Calculated properties

Calculations on cubic Mg$_{2}$RuH$_{6}$ (space group Fm$\bar{3}$m, #225) with TASK yield a calculated minimum direct band gap of 3.902 eV.
Calculations on rhombohedral Ag$_{2}$Cu$_{2}$In (space group R$\bar{3}$m, #166) with r²SCAN yield a mean atomic volume of 16.5 Å³ per atom.
With HSE06, we obtain for a neutral Mg interstitial in Mg3Cd5S6Se2 (space group Cm) (32-atom cell) a calculated maximum bandgap in the neighbourhood of the Fermi energy of 1.499 eV and a calculated ε(lowest unoccupied) − ε(highest occupied) of 1.499 eV.
Calculations on lithium at the cobalt position (LiCo) in γ′-TaCo$_{3}$ (1 of 24 replaced) with SOGGA11 yield a substitutional energy of 0.63 eV.
Calculations on nickel at the gold position (Ni$_\text{Au}$) (next to 5 Au, 4 Sc and 1 V) in tetragonal ScVAu$_{4}$ (space group P4/mmm, #123) (1 of 16 replaced) with r²SCAN yield a substitutional energy of 0.69 eV.
Calculations on a (100) slab of tetragonal Ti$_{2}$PdNi$_{2}$ (space group P4/mbm, #127) (t$_{film}$ = 10.1 Å) with r²SCAN yield a surface energy σ of 2.37 J/m2.
Calculations on the (100) surface of Si2C (space group I-4m2) (8.1 Å film) with HSE06 yield a near-Fermi-level density of states (DOS, window half-width ≈ 0.2 eV) of 0.129 states/eV per atom.
With LDA, we obtain for rhombohedral SrMg$_{9}$Y$_{2}$ (space group R$\bar{3}$m, #166) a near-Fermi-level density of states (DOS, window half-width ≈ 0.4 eV) of 0.864 states/eV per atom.
Calculations on selenium at the carbon position (SeC) (6-fold site) in rhombohedral Al$_{6}$C$_{3}$N$_{2}$ (space group R$\bar{3}$m, #166) (1 of 12 replaced) with r²SCAN yield a substitutional energy of 2.66 eV.
Calculations on La2Rh2Au (space group P4/mbm) with r²SCAN yield a near-Fermi-level density of states (DOS, window half-width ≈ 0.4 eV) of 0.577 states/eV per atom.
Calculations on a (010) surface slab of MnFe$_{3}$Co (≈8-Å-thick layer with the outermost Mn substituted by Pd, indices in the ordered crystal's lattice basis) with HSE06 yield a calculated band gap of 0.00 eV.
Calculations on a neutral barium vacancy defect (VBa) (site 1 of 3) in monoclinic Ba$_{7}$Au$_{2}$In$_{2}$ (space group C2/m, #12) (supercell size: 33 atoms) with r²SCAN (remark: doubtful: the average over energy may be far from the value at the Fermi level itself, and can even change the other way) yield a near-Fermi-level density of states (DOS, window half-width ≈ 0.4 eV) of 0.981 states/eV per atom.